First-principles data

MnFe3Si4 (R3), (10-11) surface
functional: RPBE
adsorption energy of whole H2 in RPBE: -0.20 eV